Calculated properties

According to DD-PBE0 on HSE06 geometries, Sn on Si's site next to interstitial O in α-quartz SiO2 in P3221 (charge +1, spin 1/2, about C1 symmetry, nucleus: Sn with 5 O at 1.88 to 2.24 Å, part of the defect, 2.2 Å from the atom with the most spin) has a Voronoi spin population of the atom of -0.003 electrons.
At the r2SCAN on HSE06 geometries level, a titanium interstitial in 4H-SiC (4H polytype, charge 0, spin 1, about Cs symmetry, nucleus: Si with 4 C at 1.80 to 1.98 Å and 1 Ti at 2.20 Å, 2.2 Å from the atom with the most spin) (remark: the ground state is unsure) shows a Voronoi spin population of the atom of 0.029 electrons.